First-principles data

scandium gallium aluminum arsenide (Sc3Ga4AlAs8) [No. 6]; evGW@r2SCAN; calculated band gap Eg 1.63 eV
La-Pt compound La4Pt [No. 87], neutral interstitial lanthanum (La(i)), 25-atom cell, Pt-rich; LDA (remark: doubtful: it includes the strain energy of another functional's geometry); formation enthalpy -0.08 eV
Ti-Cr-Zn compound Ti2CrZn [No. 123], (110) slab, 4.3 Å film; HSE (remark: doubtful: it includes the strain energy of another functional's geometry); E_surf 2.22 J m-2
(110) ordered NiGa0.8Al0.2 surface [No. 123], 8.2 Å film; MACE-MPA-0 (machine-learned potential); E_surf 1.06 J m-2
Hf-Fe-Ni compound Hf6Fe5Ni [No. 71], neutral antisite hafnium on the iron sublattice (Hf(Fe)) (site 2 of 3), 24-atom cell; r²SCAN; average outward breathing displacement of the defect's nearest neighbours 0.094 Å; maximum host-atom displacement 0.102 Å
Hf2Pt3S7Se3, neutral Se vacancy (site 1 of 3) in a sheet, 30-atom cell; GGA-PBEsol (remark: doubtful); E_vac − E_VBM 5.32 eV
titanium iridium cobalt germanide (TiIrCoGe) [No. 119]; GGA-PBEsol (remark: without LO-TO splitting); top zone-centre optical mode 294 cm^-1
Bi2InSb3Te9 [No. 156], tin on the bismuth site (Sn(Bi)) (site 1 of 2), 1 in 6; LDA (remark: doubtful: it includes the strain energy of another functional's geometry); substitution energy 0.16 eV